pristine rutile TiO₂(110), ligand transfer O* + SiF4 → O-SiF3* + F*, which hands F to a top Ti atom (originally bonded to 5 O), 1.15 nm² cell by RPBE//r²SCAN+rVV10 (remark: not checked against measurements; sensitive to the slab's thickness) → E_ads before reaction (negative = bound) 0.26 eV, energy change from the separated reactants to the product -0.41 eV
(101)-oriented alpha-cristobalite SiO₂ with a silanol number of 4.9 OH/nm2 (all single silanols), reaction O-H* + Al(OiPr)3 → O-Al(OiPr)2* + iPrOH (first ligand exchange), 1.63 nm² cell by r²SCAN+rVV10 (remark: not checked against measurements) → adsorption energy E_ads of the reactant (negative = exothermic) -2.19 eV, reaction energy after byproduct desorption, relative to the separated reactants -1.72 eV, ΔE_rxn (separated reactants → separated products, best site found) -1.91 eV, reaction energy ΔE_r before product desorption, referenced to the separated reactants -2.73 eV, desorption energy of the gaseous byproduct 1.00 eV
hydroxylated rutile SnO₂(110) with 4.7 terminal OH and 4.7 bridging OH per nm², reaction O-In(acac)2* + H2O → O-In(OH)(acac)* + Hacac (co-reactant's ligand exchange; following O-H* + In(acac)3 → O-In(acac)2* + Hacac; the grafted In is bonded to one O and one OH of the surface), 1.29 nm² cell by r²SCAN+rVV10 (remark: not checked against measurements; sensitive to the slab's thickness) → E_ads before reaction (negative = bound) -0.79 eV, reaction energy ΔE, separated reactants → separated products, at the most favorable site found 0.57 eV
Ge(100)-2×1 with both atoms of every dimer capped by a single H, reaction Ge-H* + AlMe2(OiPr) → Ge-Me* + AlHMe(OiPr) (ligand's swap with surface hydrogen), 1.28 nm² cell by rev-vdW-DF2//r²SCAN+rVV10 (remark: not checked against measurements) → E_ads before reaction (negative = bound) -0.54 eV, net reaction energy including product desorption, from separated reactants to separated products 0.09 eV, energy of the adsorbed products relative to the separated reactants, before desorption -0.32 eV, desorption energy E_des (gaseous product) 0.41 eV
Si₀.₅Ge₀.₅(100)-(2×1) surface, each dimer atom capped by one Cl, etch step (*Ge)(*Si)GeCl2 + Cl(g) → (*Si)GeCl3 + *Ge• (Cl• breaking the Ge-Ge back bond; once the site has reacted with 1 Cl2), at a site where one Ge atom starts bonded to Cl at 2.18, Cl at 2.27, Si at 2.44, Ge at 2.53 Å, 1.22 nm² cell by RPBE//r²SCAN+rVV10 (remark: not checked against measurements; includes the strain of a crowded layer; one random arrangement of the alloy; without the halogen atom's spin-orbit coupling) → E_ads before reaction (negative = bound) -0.20 eV, energy change from the separated reactants to the product -1.33 eV
bare W(110) surface, reaction AlCl3 → AlCl2* + Cl* (dissociative adsorption), 1.13 nm² cell by RPBE//r²SCAN+rVV10 (remark: not checked against measurements) → E_ads before reaction (negative = bound) -1.38 eV, energy change on going from the separated reactants to the product -1.48 eV, energy of the product at the best site found, relative to the separated reactants -1.59 eV
LiF(100), ligand transfer F* + HBr → Br* + HF, which hands Br to a top Li atom (originally bonded to 5 F), 1.18 nm² cell by RPBE//r²SCAN+rVV10 (remark: not checked against measurements) → E_ads before reaction (negative = bound) 0.00 eV, reaction energy ΔE = E(separated products) − E(separated reactants) 0.48 eV, ΔE from separated reactants to adsorbed products, prior to desorption 0.28 eV, desorption energy of the product molecule 0.21 eV
Si(110):F (1 F per top Si), etch step (*Si)(*SiF)2SiF + H2O(g) → (*Si)(*SiF)2Si(OH) + HF(g) (H2O replacing F), 1.25 nm² cell by RPBE//r²SCAN+rVV10 (remark: not checked against measurements) → adsorption energy E_ads before reaction (negative = exothermic) 0.02 eV, reaction energy ΔE_r (free reactants → free products) 0.30 eV, reaction energy before product desorption (relative to isolated reactants) 1.09 eV
MgF2(110), ligand transfer F* + In(CH3)3 → CH3* + InF(CH3)2, which hands CH3 to a top Mg atom (originally bonded to 5 F), 1.58 nm² cell by RPBE//r²SCAN+rVV10 (remark: not checked against measurements) → E_ads before reaction (negative = bound) 0.31 eV
Ge(001) surface with a 2×1 surface unit cell and H termination, reaction GaCH3(g) + H* → GaH(CH3)* (insertion in a surface bond) at a surface Sn atom next to Ge, 2.56 nm² cell by rev-vdW-DF2//r²SCAN+rVV10 (remark: not checked against measurements) → E_ads before reaction (negative = bound) -0.40 eV, energy change on going from the separated reactants to the product -1.38 eV
amorphous HfF₄, ligand transfer F* + SiCl3(CH3) → Cl* + SiFCl2(CH3), which hands Cl to a top Hf atom (originally bonded to 6 F), 1.39 nm² cell by RPBE//r²SCAN+rVV10 (remark: not checked against measurements; one site of one small amorphous model) → E_ads before reaction (negative = bound) 0.30 eV, reaction energy ΔE = E(separated products) − E(separated reactants) -0.12 eV, ΔE from separated reactants to adsorbed products, prior to desorption 0.38 eV, desorption energy of the product molecule -0.50 eV
OH-covered a-Ta₂O₅ with 4.7 OH nm⁻², reaction O-Hf(NMe2)3* + H2O → O-Hf(NMe2)2(OH)* + HNMe2 (co-reactant's ligand exchange; following O-H* + Hf(NMe2)4 → O-Hf(NMe2)3* + HNMe2; the grafted Hf is bonded to one O and one OH of the surface), 1.27 nm² cell by HSE06-D3(BJ)//r²SCAN+rVV10 (remark: not checked against measurements; one patch of a glass that a learned potential made; the starting surface has a lower form) → E_ads before reaction (negative = bound) -0.66 eV
H-covered GaN(000-1), reaction NH2(g) + H* → NH3(g) (abstraction by a radical) at a surface N atom, H on three top atoms in four, 1.05 nm² cell by rev-vdW-DF2//r²SCAN+rVV10 (remark: not checked against measurements) → E_ads before reaction (negative = bound) -0.44 eV, net reaction energy including product desorption, from separated reactants to separated products -0.22 eV, energy of the adsorbed products relative to the separated reactants, before desorption -0.65 eV, desorption energy E_des (gaseous product) 0.44 eV
LaF3(0001), ligand transfer F* + SiF2Cl2 → Cl* + SiF3Cl, which hands Cl to a top La atom (originally bonded to 9 F), 1.33 nm² cell by HSE06-D3(BJ)//r²SCAN+rVV10 (remark: not checked against measurements) → E_ads before reaction (negative = bound) -0.93 eV
H-covered 4H-SiC(0001) with bilayer steps, reaction AlCH3(g) + H* → AlH(CH3)* (insertion in a surface bond) at a surface C atom at a step's edge, 2.62 nm² cell by r²SCAN+rVV10 (remark: not checked against measurements) → E_ads before reaction (negative = bound) -0.32 eV, energy change on going from the separated reactants to the product -1.46 eV
amorphous Si3N4 with 4.3 NH2 and 4.3 NH per nm², etch step (*N)SiF3 + HF(g) → *NH + SiF4(g) (HF breaking the last Si-N back bond; once the site has reacted with 2 HF), at the Si that starts bonded to F at 1.58, F at 1.58, F at 1.58 and N at 1.67 Å, whose 1.67 Å bond breaks, 1.16 nm² cell by HSE06-D3(BJ)//r²SCAN+rVV10 (remark: not checked against measurements; one patch of a glass that a learned potential made; one site of one small amorphous model; the surface is metastable, as it has a lower form) → adsorption energy E_ads before reaction (negative = exothermic) -0.76 eV